1. Sr2MnSnO6 [Fm-3m, cubic]: HSE06 calculated least direct gap 2.20 eV, calculated band gap with spin-orbit coupling 2.07 eV